Calculated properties

[r2SCANh] Ti4Ta2O13 [C2/c]: electronic permittivity = 5.65, lowest optical vibration at Γ = 49 cm⁻¹, highest vibration at Γ, with the longitudinal shift = 1004 cm⁻¹
[r2SCAN+rVV10] ZnIn₂GeN₄ [I-4, #82]: shear modulus = 73 GPa, Young's modulus = 191 GPa
[r²SCAN] Be₃Ta₂N₄ [P-6m2, #187]: formation energy = -1.24 eV per atom
[r2SCAN with the gap of HSE06, with independent particles] LaYNb₂O₂N₄ [Pmc2₁, #26]: highest principal refractive index at 633 nm = 3.33